DFT results

When a C atom (bonded to 2 H and 2 C; C-C 1.51 to 1.53 Å) of intact adsorbed BuOH on dried amorphous SiO₂ surface with strained, exposed Si and a free OH density of 1.4 nm⁻² (at a coverage of 0.69/nm²) is calculated with PBEsol ΔSCF on r2SCAN+rVV10 geometries (remark: its lab check passed, but had no case like this; one small patch, and a learned potential made the glass; the surface is metastable, as it has a lower form), the C 1s binding energy (referenced to the vacuum level of the adsorbate-free surface, calibrated to one measured line) is 291.47 eV.